Calculated properties

formula	case	theory	remark	result
gaseous Ni(PMe3)	name: (trimethylphosphine)nickel	r2SCAN-D4//ωB97X-D3(BJ)	not checked against measurements; the double hybrid and the other functionals disagree; a ground state's spin is unsure	ionisation energy (vertical) 5.92 eV; adiabatic ionisation energy 5.87 eV; AEA (anion consists of loosely bound fragments) -0.28 eV
aqueous cleavage of the Si-O bond of SiF3-OAs(OH)2 (a cluster model of arsenic-doped oxide) by HF with H3O⁺	reactants plus 3 explicit H2O, preformed etchant complex conc. 1 M, associative mechanism	PBE0-D3(BJ)/SMD//B3LYP-D4	this method missed its lab check	G(reactant complex) − G(separated reactants) at 25 °C 18.3 kJ/mol; ΔG at 25 °C from the separated reactants to the first transition state (Si–F bond formation with hydrogen transfer) 32.9 kJ/mol; Gibbs free energy of the first intermediate (adduct) relative to the separated reactants at 25 °C 8.8 kJ/mol; Gibbs energy ΔG at 25 °C of transition state 2 (2 hydrogen transfers) referenced to infinitely separated reactants 20.0 kJ/mol; ΔG(IM2) relative to isolated reactants (adduct, T = 25 °C) 18.7 kJ/mol; ΔG(isolated reactants → TS3) at 25 °C with the Si-O bond forming in TS3 33.3 kJ/mol